PW6B95-D3(BJ)//ωB97X-D3(BJ) predicts that the gas-phase reaction CH3CH2OH + Si(NH2)4 → NH3 + Si(NH2)3(OCH2CH3) (second reactant: a molecular model of an amino group; surface modeled: silicon nitride) (remark: not checked against measurements) has a singlet TS enthalpy relative to isolated reactants (T = 298 K) of 63.4 kJ/mol.